Calculated properties

Compound; Symmetry; System; Method; Remark; Result
the reaction CH3OH* → CH2OH* + H* on Mo(321) precovered with 10.8 F per nm²; -; 1.11 nm² cell; harmonic transition-state theory on RPBE//rev-vdW-DF2; -; "lg(k_rev/s⁻¹) at 300 °C, site-normalised, unit coverages 7.9; log10(s_r) at 300 °C, with s_r the reactive sticking coefficient without blocking by the layer -17.1"
amorphous 1:3:6 indium-gallium-zinc oxide; -; "Ga atom (neighbours O at 1.81, 1.83, 1.86 and 1.91 Å; nearest metal Zn at 2.88 Å), quenched structure 5, no defects"; r²SCAN; "not checked against measurements; a learned potential made the glass"; Ga 1s BE shift (initial state only) vs. mean Ga BE of the defect-free film 0.19 eV
monoclinic HfO2(-111) bearing 2.3 terminal OH and 2.3 bridging OH per nm² (hydroxylated); -; reaction O-H* + InCp → O-In* + CpH (first ligand exchange), calculated in a cell of 1.31 square nanometers; r²SCAN+rVV10; -; ZPE correction to the pre-reaction adsorption energy 0.03 eV
zinc-blende GaAs; F-43m; Te-on-As substitution (TeAs), energetically preferred configuration in each charge state; HSE; -; "defect relaxation volume in charge state +1 at E_F = E_VBM 13.7 Å³; charge-state +1 relaxation volume, Fermi level pinned to the conduction band edge 32.5 Å³; change in formation energy per unit tensile biaxial strain in the (001) plane for charge state +1 with the Fermi level at the valence band maximum -71 meV/%; strain coefficient of the formation energy for uniaxial stress along [110], tension positive, charge state q = +1, E_F = VBM -35 meV/%"
amorphous 1:4:1 indium-gallium-zinc oxide; -; "O atom (bonded to 1 In, 1 Ga and 1 Zn; 3.42 Å from the defect) at an O vacancy (charge +2; the missing O was bonded to 1 In, 1 Ga and 1 Zn; nearest metals Ga at 2.0 Å, Zn at 2.3 Å, In at 2.8 Å, Ga at 3.1 Å and Zn at 3.1 Å)"; HSE06 on r²SCAN geometries; "such values missed their lab check; a learned potential made the glass; includes a lasting rearrangement of the glass"; ¹⁷O quadrupole coupling C_Q (eQV_zz/h) 6.05 MHz
intergranular fluorine diffusion along the Σ3(112)[1-10] symmetrical tilt boundary in fcc rhodium; -; -; GGA-PBEsol; the same calculation in r2SCAN missed its lab check; "activation energy for diffusion along [1-10] (including any defect formation energy) 0.79 eV; activation energy for diffusion along [11-1] (including any defect formation energy) 2.54 eV; activation energy in the easiest direction minus the bulk value -1.68 eV; activation energy in the easiest direction minus the bulk value, plus the segregation energy -2.71 eV"
CO2 on Al/Cu-terminated θ-CuAl2(101); -; -; r²SCAN+rVV10//rev-vdW-DF2; the same calculation in rev-vdW-DF2 missed its lab check on binding energies; "harmonic Gibbs free energy of adsorption at 10 Pa and 200 °C 0.34 eV; harmonic Gibbs free energy of adsorption at 10 Pa and 300 °C 0.59 eV; harmonic Gibbs free energy of adsorption at 10 Pa and 400 °C 0.84 eV"
the gas-phase protolysis WO2ClI + HI → WO2I2 + HCl; -; -; transition-state theory with Eckart tunneling on CCSD(T)//ωB97X-D3(BJ); "the same calculation in ωB97M-V missed its lab check on rates; its basis overbinds saddles with such heavy atoms, so the barrier is probably too low"; "common logarithm of the high-pressure limiting rate coefficient in cm³ molecule⁻¹ s⁻¹ at 100 °C -21.9; common logarithm of the high-pressure limiting rate coefficient in cm³ molecule⁻¹ s⁻¹ at 200 °C -20.2; common logarithm of the high-pressure limiting rate coefficient in cm³ molecule⁻¹ s⁻¹ at 300 °C -19.0; common logarithm of the high-pressure limiting rate coefficient in cm³ molecule⁻¹ s⁻¹ at 400 °C -18.2"
CdTe (F-43m) with Al on 6.25% of the Cd sites (9.0×10²⁰ cm⁻³); -; periodic array of neutral dopants, at the undoped r2SCAN+rVV10 lattice, no spin-orbit coupling; LAK on r²SCAN geometries; the same calculation in HSE06 missed its lab check; "rigid-band blue shift of the absorption edge of the undoped host at the same electron density 1.209 eV; rigid-band electron optical effective mass of the undoped host at equal carrier density 0.363 m0; unscreened free-carrier plasma energy from rigid filling of the undoped host's conduction bands to the same electron concentration 1.85 eV"
the gas-phase dissociative ionization e⁻ + Ti(NCO)(NMe2)3 → Ti(NMe2)3⁺ + NCO + 2 e⁻; -; -; PBE0-D3(BJ)//ωB97X-D3(BJ); not checked against measurements; thermodynamic threshold energy at 0 K 10.50 eV
AlN(10-10) with one OH adsorbed at each top-layer Al site and one H at each top-layer N site; -; Al atom (bonded to 2 C and Cl, and to O of the surface) of intact adsorbed AlMe2Cl, adsorption density 1.08 nm⁻²; r²SCAN ΔSCF on r²SCAN+rVV10 geometries; "its lab check passed, but had no case like this; the surface is metastable, as it has a lower form; its calibration, in a metal, may not carry over"; BE(Al 2p3/2) relative to E_vac of the surface prior to adsorption (single-line experimental calibration) 77.94 eV
the gas-phase protolysis Zr(N(CH3)2)4 + HCOOH → Zr(N(CH3)2)3(HCOO) + HN(CH3)2; -; -; collision theory for hard spheres 5 Å across; "not checked against measurements; no saddle was found, and the real rate may be far lower"; "log10 of the upper-bound bimolecular rate constant in cm³/(molecule·s) at 100 °C (high-pressure limit) -9.5; log10 of the upper-bound bimolecular rate constant in cm³/(molecule·s) at 200 °C (high-pressure limit) -9.4; log10 of the upper-bound bimolecular rate constant in cm³/(molecule·s) at 300 °C (high-pressure limit) -9.4; log10 of the upper-bound bimolecular rate constant in cm³/(molecule·s) at 400 °C (high-pressure limit) -9.3"
a-In-Ga-O (cation ratio In:Ga = 1:2); -; O atom (bonded to 1 In and 2 Ga at 1.80 to 2.22 Å), quenched structure 8, no defects; r²SCAN with semicore states; "such values missed their lab check; a learned potential made the glass"; ¹⁷O quadrupole coupling C_Q (eQV_zz/h) 4.31 MHz
m-ZrO2; -; Ge–Si defect pair (GeZr–SiZr), energetically preferred configuration in each charge state; HSE; "the supercell may bias an open shell's anisotropy; not checked against measurements"; "Fermi level above E_V at which the stable charge state changes between +1 and 0, for a hydrostatic volume change of -1.5% 0.846 eV; Fermi level above E_V at which the stable charge state changes between +1 and 0, for a hydrostatic volume change of +1.5% 0.876 eV; Fermi level above E_V at which the stable charge state changes between +1 and 0, with +2% biaxial strain in the (001) plane 0.943 eV; defect level E(+1/0) − E_v, uniaxially stressed along [100] to -1% strain 0.879 eV; defect level E(+1/0) − E_v, uniaxially stressed along [100] to +1% strain 0.821 eV"
NbSi2; P6_222; solute Al atoms, rich limits from the elemental reference phases or the onset of spontaneous vacancy formation, neglecting secondary compound phases; PBEsol on r²SCAN geometries; not checked against measurements; "Nb-rich equilibrium activation enthalpy of interstitial diffusion, with its most stable site as the zero of energy 4.78 eV; Si-rich equilibrium activation enthalpy of interstitial diffusion, with its most stable site as the zero of energy 3.79 eV"
diamond cubic Si; Fd-3m; S on Si's site next to Se on Si's site, net spin 1 μB at charge +1 and 0 μB at charge 0; r²SCAN; "depends on the cell's size; such values missed their lab check"; "lattice relaxation energy in charge state +1, starting from the relaxed structure of charge state 0 0.01 eV; Huang–Rhys factor on the q = +1 potential energy surface, starting from the q = 0 structure 0.55; effective mode energy in charge state +1, one-dimensional +1/0 configuration coordinate 23 meV; lattice relaxation energy in charge state 0, starting from the relaxed structure of charge state +1 0.01 eV; Huang–Rhys factor on the q = 0 potential energy surface, starting from the q = +1 structure 0.53; effective mode energy in charge state 0, one-dimensional +1/0 configuration coordinate 22 meV"
O at an interstitial site near the interface between (1-100)-oriented 4H-SiC and its SiO2 overlayer; -; 4.7 Å into amorphous SiO2 from interface 2, bonded to 1 O + 1 Si at charge 0 and to 2 Si at charge -2; HSE; "one site in one model; this method missed its lab check; includes rebonding"; ΔQ (-1/-2) 6.6 amu^½ Å
reaction TiI4(g) + 1/2 Si2Cl6(g) + 7/2 H2(g) → TiSi(s) + 3 HCl(g) + 4 HI(g); -; -; r²SCAN+rVV10//rev-vdW-DF2; this method missed its lab check, putting depositions too far uphill; "electronic contribution to the reaction energy 5.40 eV; reaction free energy at 200 °C with each gas at 1 bar 3.87 eV; reaction free energy at 300 °C with each gas at 1 bar 3.58 eV; reaction free energy at 400 °C with each gas at 1 bar 3.30 eV"
wurtzite BeO with Mg on 25% of the cation sites; -; stress-free, one quasi-random Be36Mg12O48 cell, lowest unconstrained path found for polarization reversal in 48 formula units; r²SCAN+rVV10; -; "V‡ per cation site 16.04 Å³; c/a ratio in the transition-state geometry 1.600; calculated band gap E_g (at the transition state) 5.99 eV"
In(CH3)3/TiC(100) (clean surface); -; molecular adsorption, coverage 0.82 nm⁻²; r²SCAN+rVV10; "this method missed its lab check; at best metastable, as a reacted form is lower in r2SCAN+rVV10"; E_ads (negative for stable adsorption) -1.46 eV
ZB InP; -; N–O defect pair (NP–OP), charge 0, spin 1/2, about Cs symmetry, nucleus: In with 4 P at 2.56 Å, 4.25 Å from the atom with the most spin, mean of 2 alike; DD-PBE0 on HSE06 geometries; -; N↑ − N↓ in the atom's Voronoi cell 0.014 electrons
h-BN; P63/mmc; B on N's site next to O on N's site, at the measured lattice, charge 0, spin 1/2, about C1 symmetry, nucleus: N with 3 B at 1.44 to 1.45 Å, 3.25 Å from the atom with the most spin; DD-PBE0 on HSE06 geometries; -; "¹⁴N isotropic hyperfine coupling constant 3.39 MHz; nitrogen-14 anisotropic hyperfine parameter (A∥ − a)/2 0.85 MHz; ¹⁴N NQCC -0.12 MHz; N↑ − N↓ in the atom's Voronoi cell 0.017 electrons"
the aqueous cleavage of the Si-N bond of Si(OSiH3)(NH2)2-NHSiH3 (a cluster model of silicon oxynitride) by HF with HCl; -; 3 further explicit waters, etchant at 1 mol/L, its parts already together, associative path; PBE0-D3(BJ)/SMD//B3LYP-D4; this method missed its lab check; "G_rel of the 3rd intermediate (adduct, T = 25 °C, zero at isolated reactants) -122.6 kJ mol⁻¹; ΔG(isolated reactants → Si–N cleavage TS4) at 25 °C -90.6 kJ mol⁻¹; ΔG of the product complex vs. separated reactants (25 °C) -118.4 kJ mol⁻¹"
gas-phase dissociation BMe2(CH2Ph)⁺ → BMe2 + CH2Ph⁺; -; -; ωB97M-V//ωB97X-D3(BJ); not checked against measurements; D(0 K) 2.92 eV
gaseous MoF2(NH2); -; name: amidodifluoromolybdenum; G0W0@ωB97X-D3(BJ)//ωB97X-D3(BJ); not checked against measurements; "electron binding energy of occupied level 1, numbered downward from the highest with degenerate levels taken together 8.9 eV; electron binding energy of occupied level 2, numbered downward from the highest with degenerate levels taken together 9.3 eV; electron binding energy of occupied level 3, numbered downward from the highest with degenerate levels taken together 9.5 eV; electron binding energy of occupied level 4, numbered downward from the highest with degenerate levels taken together 10.9 eV; electron binding energy of occupied level 5, numbered downward from the highest with degenerate levels taken together 13.9 eV; electron binding energy of occupied level 6, numbered downward from the highest with degenerate levels taken together 14.2 eV"
H adsorbed on the Al/Ir-terminated (110) surface of IrAl with 9.8 preadsorbed F atoms per nm²; -; 1.02 nm² of surface per periodic cell; rev-vdW-DF2; "the surface itself rearranges; the layer has a lower arrangement that the search missed; the search may have missed a lower arrangement of the layer; may include a further rebuilding of the surface"; shortest H–Ir bond length between adsorbate and surface 1.63 Å
P63mc phase of AlN incorporating 1.3×10²¹ As atoms per cm³ in place of 2.78% of its N atoms; -; neutral dopants arranged periodically, fixed undoped r2SCAN cell, without spin-orbit interaction; LAK on r²SCAN geometries; "not checked against measurements; the valence band edge is ill-defined"; "calculated mean energy of the As p level in the gap above the valence band edge 0.81 eV; calculated onset of the As p impurity band in the band gap, measured from the valence band top 0.49 eV; calculated E_top(As p gap level) − E_VBM 1.08 eV; occupation of the As p level between the VBM and CBM 100 %; As p gap level, fraction on As 37 %"
low quartz (SiO2); -; Hf–Sn defect pair (HfSi–SnSi), charge +1, spin 1/2, about C1 symmetry, nucleus: O with 1 Si at 1.62 Å and 1 Hf at 1.92 Å, 2.56 Å from the atom with the most spin; HSE; -; "¹⁷O principal hyperfine coupling constant (smallest in magnitude) -6.92 MHz; intermediate-magnitude principal value of the ¹⁷O hyperfine tensor -7.26 MHz; ¹⁷O principal hyperfine coupling constant (largest in magnitude) -30.5 MHz; core-polarisation term of the isotropic ¹⁷O HFCC 6.19 MHz"
amorphous 3:1:2 indium-gallium-zinc oxide; -; "In atom (bonded to 6 O; 3.97 Å from the defect) at interstitial H (charge -1; as H on metal; nearest metals In at 1.8 Å, Zn at 2.0 Å, Ga at 2.7 Å, In at 2.8 Å and Zn at 2.9 Å)"; LAK on r²SCAN geometries; "such values missed their lab check, which had only other elements; a learned potential made the glass; usually not the lowest form at this charge; includes a lasting rearrangement of the glass"; C_Q (e²qQ/h) of ¹¹⁵In 176 MHz
surface reaction CH3CH2I_ads → C2H5_ads + I_ads on Ru(0001) with 5.9 × 10¹⁴ cm⁻² of preadsorbed CH3; -; 1.02 nm² of surface per periodic cell; rev-vdW-DF2; this method missed its lab check on clean surfaces' barriers; "forward activation barrier from the adsorbed reactant 0.17 eV; E_a of the reverse step, with the products adsorbed apart as the reference 1.74 eV; difference in gas-referenced transition-state energy between the covered and clean surfaces (covered − clean) 0.67 eV"
Ge(111), with one H on each top Ge atom; -; etch step (*Ge)SiCl3 + H2O(g) → *GeH + SiCl3(OH)(g) (H2O breaking the last Si-Ge back bond), 1.25 nm² cell; transition-state theory on RPBE//r²SCAN+rVV10; r2SCAN+rVV10 missed its lab check on barriers; "log10 of the forward rate per vacant site (s⁻¹) from the gas at a reactant partial pressure of 1 Torr and 25 °C -24.3; log10 of the forward rate per vacant site (s⁻¹) from the gas at a reactant partial pressure of 1 Torr and 250 °C -13.0; log10 of the forward rate per vacant site (s⁻¹) from the gas at a reactant partial pressure of 1 Torr and 600 °C -6.8"
β-Si3N4(0001) with 6.0 NH2 and 6.0 NH per nm²; -; "band of the Si-N stretch of NH2 bonded to Si (mixed with the motion of the slab's own bonds; 7 modes per cell) at the reacting site before the step N-H* + MoCl5 → N-MoCl4* + HCl, 1.5 nm² cell"; r²SCAN+rVV10; such values missed their lab check in r2SCAN+rVV10; "harmonic vibrational frequency of the band's lowest mode 824 cm-1; highest harmonic frequency in the band 851 cm-1; harmonic wavenumber for polarization perpendicular to the surface 851 cm-1; harmonic vibrational frequency (E ∥ surface) 831 cm-1"